2H-MoS2, interstitial B atom (B_i)
functional: HSE06
remark: a lower state may be missing; this method missed its lab check
transition level below conduction band (+1/-1): 0.82 eV

CdMg3Te4 in No. 215, K substitutional on Cd (KCd), ordered structure, atoms exchanged with the bulk elements
functional: HSE06
remark: a lower state may be missing; not checked against measurements
formation energy with Fermi level in mid gap: 0.43 eV
most stable charge with Fermi level in mid gap: -1 e
formation energy with Fermi level at valence band top (charge +1): 1.21 eV
formation energy with Fermi level at valence band top (charge -1): 1.80 eV

a-InGaZnO (In:Ga:Zn = 3:2:1), In atom (bonded to 6 O at 2.07 to 2.32 Å), defect-free quenched configuration #6
functional: HSE06 on r²SCAN geometries
remark: such values missed their lab check, which had only other elements; a learned potential made the glass
quadrupole coupling C_Q of ¹¹⁵In: -267 MHz

glassy InGaZnO4, O atom (bonded to 1 In, 1 Ga and 1 Zn; 3.40 Å from the defect) at an O vacancy with one H 3.5 Å away (charge -1; as H on metal; the missing O was bonded to 3 In and 1 Zn; the metals nearest to the vacant site are Zn at 1.5 Å, Zn at 1.7 Å, Zn at 1.8 Å, Zn at 2.4 Å and Zn at 3.2 Å)
functional: r2SCAN
remark: such values missed their lab check; a learned potential made the glass; metals trap two of the electrons, and in HSE06 such forms are almost never as stable as charge +1; includes a lasting rearrangement of the glass
quadrupole coupling C_Q of ¹⁷O: 4.58 MHz
field-gradient asymmetry η: 0.30

HCl* dissociation into Cl* and H* on F-precovered, Si-terminated tetragonal WSi2(112) (12.1 F/nm²), 1.24 nm² of surface per periodic cell
functional: r²SCAN+rVV10//rev-vdW-DF2
remark: the same calculation in rev-vdW-DF2 missed its lab check on clean surfaces' barriers; the surface itself rearranges; the layer has a lower arrangement that the search missed; the layer rearranges into a higher form than its reference, and a lower one may exist; the search may have missed a lower arrangement of the layer; may include a further rebuilding of the surface; the saddle is mainly another motion than the bond's breaking
activation barrier from the adsorbed reactant: 0.96 eV

antipolar orthorhombic (Pbca) Hf0.75Zr0.25O2 doped with 6.25 cat.% Si, fully relaxed Hf23Zr7Si2O64 supercell, one special quasi-random structure
functional: r²SCAN+rVV10
remark: not checked against measurements
energy relative to the polar Pca21 phase: 10.9 meV per formula unit

CaF2 in No. 225, migration of the Zn interstitial, path: the lowest for long-range travel, charge +2
functional: HSE06
remark: not checked against measurements
migration barrier: 1.92 eV

the reaction Ru(C2H5)Cp(CO)2* → Ru(CH3CH)Cp(CO)2* + H* on Ru(10-15) precovered with 8.9 NH per nm², 1.69 nm² cell
functional: optB88-vdW//rev-vdW-DF2
remark: the same calculation in rev-vdW-DF2 missed its lab check on clean surfaces' barriers
activation barrier from the adsorbed reactant: 0.28 eV
energy of the transition state relative to the gas-phase reactant: -1.27 eV